r2SCAN+rVV10 with HSE06 band edges gives the Pb (001)/zinc blende-type BAs (110) interface an electron barrier of 1.56 eV.

r2SCAN+rVV10 with HSE06 band edges gives AlInAs2 (100) [zincblende (110)] on a SrCuAs (10-12) substrate a valence offset (film less substrate) of -0.80 eV and a conduction offset (film less substrate) of 0.07 eV.